Relaxed structures from a DFT study of interstitial O near the interface of ZrO2/SiO2 on Si(001)

They can include metastable forms and reference structures, such as a clean host or a free molecule. Learned potentials proposed many of the starting structures, and made any amorphous part.

A periodic cell (H8O261Si244Zr66, charge -2), relaxed in HSE06:
579
Lattice="10.8885 10.8885 0 -10.8885 10.8885 0 1.0815 -0.3679 38.1182" pbc="T T T"
O 3.024 8.274 -0.002
O -8.026 13.61 0.211
O 2.866 13.615 0.203
O -2.569 18.986 0.238
O -2.565 8.103 0.276
Si -1.416 9.249 0.303
Si -6.842 14.727 0.309
Si 4.047 14.735 0.315
Si -1.431 20.144 0.264
Si 1.61 1.711 0.447
Si 2.024 7.046 0.382
Si -6.778 9.373 0.45
Si 1.603 12.616 0.433
Si 1.998 17.931 0.38
Si -3.681 6.956 0.537
Si 4.115 9.397 0.459
Si 7.503 12.653 0.55
Si -3.698 17.853 0.502
Si -1.713 3.553 0.63
Si -3.373 12.67 0.588
Si -1.709 14.455 0.643
Si 0.256 8.126 1.569
Si -8.051 10.928 1.648
Si 2.829 10.943 1.648
Si 0.241 19.031 1.554
Si 3.033 5.452 1.733
Si -2.402 10.895 1.74
Si 8.48 10.893 1.721
Si 5.685 13.648 1.668
Si -5.207 13.653 1.68
Si 3.024 16.344 1.732
Si -2.572 5.362 1.829
Si -5.253 8.181 1.777
Si 5.637 8.186 1.771
Si -2.588 16.268 1.815
Si 0.101 2.746 1.87
Si 0.104 13.641 1.875
Si -1.095 6.777 3.017
Si -9.364 9.523 3.012
Si 1.53 9.524 3.018
Si -6.611 12.256 3
Si 4.276 12.263 2.998
Si -1.107 17.678 3.004
Si 1.559 4.149 3.078
Si -6.554 6.792 3.146
Si 4.34 6.793 3.145
Si -3.854 9.563 3.07
Si 7.036 9.566 3.064
Si 1.561 15.041 3.084
Si -1.111 1.281 3.203
Si -3.963 4.086 3.176
Si -1.104 12.174 3.213
Si -3.965 14.987 3.176
Si -7.983 8.183 4.402
Si -2.482 8.152 4.386
Si 2.911 8.183 4.405
Si -5.259 10.906 4.405
Si 5.63 10.908 4.402
Si -7.963 13.619 4.389
Si 2.929 13.624 4.395
Si 0.208 16.372 4.45
Si -2.484 19.047 4.385
Si -2.54 2.694 4.456
Si -5.25 5.452 4.547
Si 0.216 5.474 4.46
Si -10.636 10.826 4.505
Si 0.255 10.825 4.513
Si -2.541 13.591 4.453
Si -5.249 16.346 4.551
Si -1.158 4.08 5.789
Si 4.245 4.073 5.815
Si -3.836 6.823 5.815
Si 1.566 6.836 5.797
Si -6.61 9.536 5.775
Si -1.156 9.487 5.811
Si 4.285 9.537 5.778
Si -3.91 12.247 5.795
Si 6.979 12.243 5.8
Si -9.288 12.252 5.796
Si 1.604 12.253 5.801
Si -1.16 14.976 5.785
Si 4.249 14.964 5.822
Si -3.835 17.717 5.815
Si 1.56 17.729 5.793
Si -1.154 20.379 5.808
Si 0.21 2.717 7.146
Si -5.235 8.182 7.148
Si -2.532 10.878 7.126
Si 8.363 10.878 7.129
Si 0.208 13.611 7.142
Si 2.903 16.358 7.148
Si -2.501 5.439 7.178
Si 2.907 5.464 7.151
Si 0.202 8.148 7.181
Si 5.659 8.183 7.152
Si -7.945 10.899 7.172
Si 2.949 10.9 7.175
Si -5.26 13.61 7.152
Si 5.635 13.611 7.158
Si -2.502 16.332 7.177
Si 0.202 19.043 7.18
Si -1.177 1.356 8.493
Si -3.893 4.077 8.516
Si 1.556 4.106 8.503
Si -6.602 6.806 8.505
Si 4.29 6.803 8.504
Si -9.325 9.527 8.514
Si -3.873 9.542 8.512
Si 1.567 9.521 8.51
Si 7.028 9.538 8.513
Si -1.181 12.247 8.483
Si -6.585 12.26 8.535
Si 4.308 12.262 8.54
Si -3.901 14.966 8.506
Si 1.551 15.003 8.498
Si -1.151 17.693 8.547
Si -1.153 6.799 8.552
Si 0.159 10.862 9.833
Si 11.051 10.866 9.849
Si 2.943 13.675 9.844
Si 2.946 2.776 9.853
Si -5.249 5.443 9.876
Si 0.205 5.433 9.898
Si 5.641 5.441 9.877
Si -7.946 8.178 9.874
Si -2.537 8.172 9.887
Si 2.948 8.174 9.873
Si 8.363 8.171 9.895
Si -5.21 10.904 9.883
Si 5.696 10.904 9.878
Si -2.556 13.59 9.861
Si 8.346 13.593 9.876
Si 0.2 16.329 9.896
Si 1.554 1.378 11.095
Si 1.548 12.269 11.07
Si -1.204 4.083 11.219
Si -3.916 6.817 11.235
Si 1.579 6.81 11.229
Si 6.983 6.809 11.234
Si -6.547 9.53 11.22
Si 4.362 9.524 11.206
Si -1.225 14.976 11.196
Si 1.573 17.707 11.232
Si 4.307 4.099 11.285
Si -1.197 9.535 11.266
Si 9.699 9.534 11.283
Si -3.879 12.243 11.297
Si 7.019 12.241 11.301
Si 4.302 14.994 11.283
Si -7.936 10.969 12.428
Si 2.975 10.983 12.381
Si 0.144 13.539 12.419
Si 0.176 2.658 12.462
Si -2.558 5.47 12.585
Si 2.96 5.509 12.623
Si 0.205 8.168 12.573
Si -2.563 16.346 12.595
Si 2.95 16.405 12.622
Si 0.211 19.056 12.6
Si -5.227 8.173 12.658
Si 5.684 8.171 12.652
Si -2.578 10.841 12.701
Si 8.323 10.846 12.715
Si -5.222 13.616 12.677
Si 5.662 13.615 12.664
Si 1.531 4.048 13.747
Si 1.671 9.608 13.693
Si 1.498 14.924 13.689
Si -9.237 9.602 13.773
Si -1.172 6.829 13.947
Si -6.625 12.206 13.948
Si -1.133 12.218 13.917
Si 4.26 12.204 13.935
Si 9.776 12.212 13.94
Si -1.171 17.701 13.95
Si 6.995 15.015 14.019
Si 4.258 6.903 14.065
Si -3.889 15.007 14.051
Si 4.225 17.812 14.083
Si -3.898 9.475 14.166
Si 7.001 9.474 14.173
Si 2.617 2.52 15.113
Si 0.028 5.192 15.085
Si 0.54 11.064 15.098
Si 2.58 13.406 15.054
Si 0.032 16.056 15.074
Si 0.541 0.185 15.19
Si -2.185 2.975 15.182
Si 3.266 8.768 15.176
Si -5.796 10.411 15.245
Si 5.08 10.398 15.229
Si -2.185 13.845 15.22
Si -5.056 5.752 15.328
Si -7.623 8.799 15.261
Si 5.849 5.754 15.369
Si -2.669 7.845 15.496
Si 8.241 7.843 15.503
O 1.547 1.395 15.605
O 1.537 12.263 15.586
O -1.074 4.094 15.653
O -1.061 14.96 15.664
O -3.848 6.757 15.752
O 7.056 6.766 15.784
H 0.788 5.821 16.184
H 0.83 16.671 16.154
O 0.236 10.169 16.435
O 2.976 14.287 16.357
O 3.045 3.284 16.473
O 8.139 13.095 16.5
O 2.45 8.622 16.613
H -5.507 10.84 16.642
H 5.342 10.817 16.634
O -2.739 13.091 16.553
O 0.306 21.161 16.597
O -8.382 8.732 16.738
O 5.127 16.259 16.737
O 5.152 5.379 16.785
O -2.041 8.085 16.996
O -1.972 18.983 16.98
Si 1.22 9.321 17.429
Si 1.282 20.303 17.595
Si 2.552 14.302 17.921
O 6.471 14.42 17.946
Si 2.555 3.398 18.018
O -0.926 5.915 18.044
Si 7.859 13.592 18.018
O -4.438 14.392 17.989
O -0.83 16.828 18.018
O 1.047 4.039 18.066
O 0.321 8.2 18.143
Si -3.023 13.607 18.071
O 1.057 14.923 18.11
Si 5.316 4.635 18.211
Si -1.134 7.509 18.232
Si 5.309 15.518 18.157
Si -1.087 18.41 18.237
O 0.347 19.156 18.233
O 2.596 12.782 18.418
O -1.664 3.46 18.478
O 1.841 10.286 18.542
O -1.671 14.408 18.49
O 3.813 15.063 18.617
O 2.552 1.946 18.688
O 3.81 4.213 18.671
Si -0.412 4.5 18.674
Si -0.398 15.414 18.701
O -8.974 10.319 18.768
O 7.497 12.34 18.933
O -3.324 12.385 19.049
O -4.99 5.575 19.32
O 5.942 5.556 19.379
Si 1.981 11.655 19.375
O -1.809 7.838 19.684
Si -8.895 11.681 19.664
O -1.84 18.63 19.667
O 0.523 12.22 19.848
O 6.614 10.094 20.003
O 0.489 1.245 20.082
O -4.213 10.13 20.066
O -0.177 4.7 20.24
Si 7.47 11.442 20.268
O -0.208 15.616 20.276
Si -3.31 11.461 20.37
O -1.718 11.152 20.611
O 9.038 11.155 20.591
O 2.911 11.411 20.65
Si -4.523 5.25 20.846
Si -4.521 16.094 20.918
O -7.993 11.519 20.979
O -3.073 4.604 21.076
Si -0.424 11.954 21.123
O -3.078 15.418 21.141
Si -0.597 1.028 21.241
Si -1.686 8.062 21.297
Zr 5.978 8.769 21.341
Si -1.633 18.873 21.275
Zr -4.957 8.882 21.402
O -4.54 6.729 21.511
O -5.639 15.087 21.538
O 5.301 15.095 21.51
O 6.36 6.67 21.613
O 4.083 8.301 21.602
O 6.921 12.198 21.585
O -0.444 19.835 21.593
O -3.806 12.134 21.733
O 3.243 5.851 21.757
O -0.575 9.055 21.772
O 3.24 16.64 21.802
Zr -1.194 4.471 21.869
O -6.795 8.248 21.877
Zr -1.205 15.383 21.921
O -0.98 2.418 22.043
O -0.825 13.291 21.994
O -1.546 6.639 22.105
O 7.92 8.545 22.057
O -3.057 8.618 22.064
O 2.911 14.017 22.125
O -1.516 17.479 22.149
O 2.852 3.23 22.301
Si 3.875 4.474 22.317
O 1.57 7.809 22.263
O 0.492 11.252 22.286
Si 3.909 15.251 22.278
O 1.541 18.566 22.278
Si 3.073 7.331 22.409
O 10.878 11.152 22.538
Zr 2.758 11.944 22.544
Si 3.018 18.089 22.47
O -5.609 10.375 22.652
O 5.792 9.985 22.857
Zr -7.703 11.98 22.914
O 0.359 4.766 23.182
Zr 0.686 20.117 23.227
Zr 0.704 9.296 23.253
O 0.357 15.67 23.272
Zr -3.329 6.756 23.368
O -8.324 9.984 23.407
Zr 7.568 6.794 23.476
O 2.612 10.065 23.502
Zr 6.626 11.806 23.492
Zr -4.371 11.83 23.636
O 4.452 11.929 23.611
O -6.001 12.92 23.681
O 1.574 1.811 23.805
O 1.523 12.859 23.839
O 3.824 4.738 23.95
O -2.065 4.911 23.927
O -4.452 5.185 23.902
O 3.879 15.392 23.946
O -4.459 16.062 23.901
O -2.069 15.829 24.038
O 3.438 7.394 24.051
O -5.028 7.727 24.067
Zr -0.476 12.542 24.135
O -2.519 12.994 24.097
O 3.364 18.094 24.122
Zr -0.465 1.523 24.207
Zr 1.871 3.841 24.244
O 5.976 7.752 24.316
Zr -6.473 9.273 24.259
O 8.388 12.769 24.34
O 6.029 13.5 24.333
Zr 1.837 14.8 24.326
Zr 4.431 9.686 24.463
Zr -0.459 6.085 24.693
O -2.143 7.524 24.783
O 0.552 7.94 24.8
O -0.22 10.708 24.817
O 0.582 18.729 24.781
O -4.648 10.188 24.935
O 10.654 10.585 24.946
Zr -0.499 16.943 24.869
O -2.118 18.391 24.956
Zr 5.018 6.087 25.097
Zr -3.434 14.611 25.095
Zr 7.488 14.644 25.053
Zr 5.027 16.885 25.106
O -7.147 11.255 25.235
O 6.24 10.696 25.32
O 0.155 3.102 25.399
O 1.396 5.566 25.358
O 0.097 13.988 25.457
O 1.369 16.393 25.577
O -4.345 12.599 25.673
Zr 4.507 13.113 25.665
O 3.741 11.177 25.815
O 2.735 3.035 25.985
O 2.724 13.905 26.005
O -5.321 14.988 25.968
Zr 2.118 7.345 26.071
O -7.193 8.749 26.127
O 3.738 8.742 26.192
Zr -6.288 13.164 26.169
O 5.608 15.067 26.152
Zr 2.12 18.218 26.162
O -4.169 6.404 26.383
O -1.133 5.995 26.538
O 6.752 6.171 26.451
O -2.247 9.806 26.52
O 3.728 16.946 26.637
O 3.678 6.095 26.657
O -1.074 16.861 26.739
Zr -2.526 7.673 26.831
Zr -4.063 10.662 26.821
O 8.503 9.779 26.858
O -2.978 3.625 27.032
Zr 8.268 7.56 26.974
Zr -7.864 10.446 27.031
Zr -0.328 10.38 26.965
Zr 10.435 10.387 26.982
O -2.895 14.56 26.996
O 1.256 20.009 27.038
O 1.5 0.792 27.056
O 1.374 9.077 27.139
O 1.509 11.61 27.132
O -0.942 1.452 27.161
O -0.912 12.309 27.18
Zr 1.016 2.731 27.284
Zr 6.626 10.541 27.304
Zr 1.006 13.538 27.335
Zr 3.053 10.264 27.425
O 5.314 12.437 27.36
O -6.075 11.489 27.53
O 6.488 8.543 27.696
O -4.301 8.863 27.724
Zr -4.3 5.063 27.941
O 1.285 6.535 27.921
O -0.87 8.049 28.015
Zr -4.418 15.653 27.957
O -5.797 13.987 28.144
O 1.887 17.757 28.202
O -0.913 18.815 28.177
O -0.464 3.921 28.29
O -3.521 11.903 28.336
O -0.47 14.775 28.356
Zr -1.953 2.494 28.538
O 2.333 3.806 28.457
O -2.728 6.236 28.546
Zr -1.985 13.35 28.51
O 2.35 14.631 28.48
O 7.362 11.897 28.649
Zr 3.098 5.789 28.678
Zr -0.73 5.922 28.657
O 4.976 14.869 28.731
Zr 3.419 16.407 28.66
O -2.84 16.929 28.673
O 4.801 10.149 28.774
O -5.661 6.538 28.94
Zr -0.916 16.717 28.881
O 5.174 6.05 28.984
O -8.058 9.637 29.018
O -0.352 10.307 29.035
O 3.16 7.827 29.06
O 10.644 10.342 29.069
Zr 0.852 19.389 29.135
Zr 0.906 8.481 29.191
Zr 5.349 8.079 29.343
Zr 5.719 13.117 29.261
O 2.226 10.263 29.389
Zr -5.19 12.542 29.405
O 0.942 1.903 29.528
Zr -5.057 8.388 29.562
O 0.942 12.813 29.569
O -3.618 14.274 29.552
O 7.388 14.436 29.562
O -5.451 10.473 29.939
O -7.141 12.358 30.05
O 3.955 12.456 30.055
Zr 2.407 2.987 30.335
O 0.144 6.942 30.255
O 0.184 17.831 30.278
O 7.045 8.228 30.391
O -1.624 12.743 30.42
Zr 2.404 13.87 30.386
O 2.841 5.114 30.538
O 9.324 12.792 30.456
O 2.885 16.019 30.54
O -3.479 8.181 30.604
Zr -7.34 10.329 30.7
Zr 3.588 10.502 30.678
Zr 0.042 11.342 30.712
Zr 10.904 11.411 30.759
O -1.273 4.59 31.001
O -1.327 15.505 30.955
O -6.451 8.482 31.098
O 0.735 9.32 31.138
O 0.999 20.246 31.051
O 4.608 8.833 31.165
O -5.002 13.331 31.441
O 5.919 13.501 31.45
Zr -2.95 14.123 31.535
Zr 7.996 14.192 31.587
O 1.972 0.853 31.803
O 2.046 11.822 31.76
O 1.148 3.635 31.888
Si 7.582 8.468 31.88
O 1.097 14.615 31.858
O 9.095 7.974 32.089
O 3.607 3.429 32.199
Si -0.214 4.449 32.181
Si -3.162 8.416 32.164
Si -0.288 15.393 32.169
O -3.75 4.991 32.312
O 7.409 10.023 32.329
O 3.551 14.315 32.259
O -3.798 15.82 32.259
Zr 0.188 18.79 32.257
O 2.486 7.255 32.39
Zr 0.235 7.837 32.354
O 9.872 10.943 32.436
O -1.738 7.802 32.487
O -3.343 9.981 32.499
O -0.935 11.062 32.476
O 2.414 18.123 32.459
Zr 2.608 5.21 32.629
Zr 2.522 16.112 32.635
Si -6.015 13.487 32.7
Si 4.887 13.545 32.696
O 0.441 5.787 32.799
O -3.021 12.631 32.835
O 7.875 12.633 32.809
O 0.316 16.747 32.797
O 6.542 7.626 32.894
O -7.66 9.862 32.919
O 3.158 9.901 32.917
O -4.373 7.638 33.008
Si 8.385 11.128 33.037
O 4.764 5.999 33.108
Zr -6.812 7.977 33.15
Zr 4.095 8.044 33.122
Si -2.407 11.173 33.106
O -6.633 12.047 33.136
O 4.313 12.054 33.073
Si 6.411 5.987 33.237
Si -8.127 11.384 33.19
Si 2.787 11.439 33.179
O 4.766 16.856 33.176
O -1.011 3.578 33.334
Si -4.48 5.979 33.318
O -1.045 14.493 33.318
O -5.435 14.204 34.054
O 5.463 14.232 34.065
O 0.21 19.596 34.091
O 0.306 8.697 34.158
O 1.93 0.794 34.513
O 1.939 11.772 34.477
O 2.498 5.242 34.605
O 2.421 16.121 34.606
O -3.689 5.862 34.747
O 7.185 5.872 34.678
O 8.193 10.919 34.666
O -2.572 10.977 34.734
Si -0.855 3.412 34.968
O 3.461 7.664 35.003
Si -0.873 14.354 34.958
O 3.417 18.529 35.029
O 0.668 2.889 35.364
O 0.649 13.825 35.355
O -1.587 7.422 35.508
O 8.864 13.319 35.463
O -2.047 13.402 35.496
O -1.273 15.811 35.525
O -1.656 18.357 35.455
Si -0.164 19.029 35.536
O 3.52 2.516 35.572
O -1.267 4.861 35.553
Si 2.505 6.49 35.618
Si -0.103 8.115 35.587
O 3.519 13.452 35.569
Si -5.746 13.67 35.567
Si 5.143 13.697 35.575
Si 2.433 17.373 35.619
Si 1.991 1.936 35.662
Si -2.391 6.035 35.706
Si -3.033 12.138 35.749
Si 7.829 12.093 35.713
O -4.645 12.46 35.718
O 6.227 12.473 35.718
Si 1.984 12.887 35.652
Si -2.43 16.955 35.664
O 0.928 17.904 35.917
O 0.997 6.993 35.958
O -0.07 9.197 36.837
O -5.43 14.659 36.835
O 5.465 14.68 36.844
O -0.111 20.106 36.794
O 1.909 1.214 37.117
O 2.935 5.911 37.086
O 1.901 12.146 37.099
O 2.843 16.796 37.094
O -3.024 5.985 37.207
O 8.157 11.626 37.227
O -3.062 16.9 37.167
O -2.718 11.666 37.26
H -0.131 3.64 37.44
H -5.047 9.581 37.362
H 5.846 9.603 37.371
H -0.139 14.524 37.442
O -6.783 7.878 38.102
